(11$\bar{2}$0)-oriented In$_{2}$PAs surface [R3m], d$_{slab}$ = 4.3 Å by PBE → ionization potential 5.25 eV